First-principles data

PBEsol predicts that a neutral silicon vacancy (site 1 of 7) in ordered Sn0.3Si0.7 (No. 8) (30-site supercell, μ_Sn at the Sn-rich limit) (remark: doubtful) has a defect formation energy of 1.51 eV. PBE gives the (11-20) surface of K4ZnP2 (R-3m) (5.7 Å film) an electron affinity (EA) of 1.56 eV. PBEsol gives a (010)-oriented AlGaSe3 surface (No. 9) (thickness t = 6.8 Å) a valence band maximum below the vacuum level of 5.72 eV. WC predicts that a (0001)-oriented hexagonal SnNi3 surface (thickness t = 6.3 Å) (remark: doubtful: it includes the strain energy of another functional's geometry) has a γ_surf of 1.65 J/m2.